We ran r²SCAN+rVV10 on amorphous Zr54La46 oxide (remark: a learned potential made the glass) and found that its specific heat capacity in the harmonic approximation at 500 K is 0.448 kJ/(kg K) and its specific heat capacity in the harmonic approximation at 600 K is 0.460 kJ/(kg K).